Computed values

Q: What does r2SCAN+rVV10 give for iron palladium sulfide (Fe2PdS4) (P2_1/c)?
A: The V/N is 19.1 Å^3/atom.

Q: What does r2SCAN give for titanium iron cobalt silicide (Ti2FeCoSi) (R3m)?
A: The ΔEf is -0.40 eV per atom.

Q: What does spin-polarised G0W0 from r2SCAN give for cubic Co3O4 (start: r²SCAN)?
A: The G0W0 quasiparticle energy of the lowest unoccupied d level measured from EC (r2SCAN start) is 0.00 eV.

Q: What does HSE06 give for RbThTiS4 (P4/nmm)?
A: The computed VBM–CBM gap is 1.34 eV.

Q: What does r2SCAN give for AuBO2 (Pnma)?
A: The V/N is 18.4 Å^3/atom.

Q: What does r2SCAN+rVV10 give for InNbRuS5 (P1)?
A: The mass per unit volume is 4.93 g/cm^3, the atomization energy per atom is 4.77 eV per atom and the electronic density of states at the Fermi level N(EF) is 0.175 per eV per atom.

Task: estimate the PBEsol result for the Tc-Co-Pt compound TcCo2Pt (Cmcm).
Answer: bulk modulus B 277 GPa

Q: What does r2SCAN give for InN3O6 (R-3)?
A: The mass per unit volume is 2.98 g/cm^3, the decomposition energy ΔEd (compound minus competing phases) is 180 meV per atom and the atomization energy per atom is 3.76 eV per atom.